In the lab, GaAs (F-43m) shows a thermal conductivity of 0.45 W/(cm K) (n-type). With PBEsol, we obtain for zinc-blende gallium monoarsenide in F-43m a mean lattice thermal conductivity at 300 K of 36.42 W/(m K) and a mean lattice thermal conductivity at 300 K with a single isotope of each element of 37.17 W/(m K).
Calculations on B3 aluminium antimonide (+1.5% biaxial strain in the (110) plane) with PBE+D3 yield an energy relative to the unstrained cell of 4.586 meV/atom and a mean in-plane stress, positive in tension of 1.622 GPa.
With PBEsol, we obtain for tetragonal In (indium metal) in I4/mmm (+2% uniaxial strain along [100]) (remark: doubtful) an energy relative to the unstrained cell of -0.421 meV/atom.
With LDA, we obtain for tetragonal AgCu<sub>2</sub>Ni in P4/mmm a formation energy of 0.1 eV per atom.
Calculations on tetragonal AlGaP<sub>2</sub> in P-4m2 (+2.4% biaxial strain in the (110) plane) with optB88-vdW yield a volume of 22 Å³ per atom.
With LDA, we obtain for rhombohedral Ba<sub>2</sub>N (dibarium nitride) in R-3m a density of states within about 0.2 eV of the Fermi level of 0.683 states/eV per atom and a mean Fermi velocity of 2.781 10⁵ m/s.
With PBEsol, we obtain for NiAs-type PtSn (-3.6% biaxial strain in the (0001) plane) a density of states within about 0.2 eV of the Fermi level of 0.421 states/eV per atom, a mean Fermi velocity of 8.186 10⁵ m/s, a Drude plasma energy (mean over directions) of 7.164 eV, a Drude plasma energy (in the basal plane) of 7.695 eV, a Drude plasma energy (along c) of 5.960 eV and a resistivity times mean free path, ρλ (mean over directions) of 10.19 10⁻¹⁶ Ω m².
Calculations on B2 AuLu in Pm-3m with r2SCAN yield a phonon-limited resistivity at 300 K of 18 μΩ cm.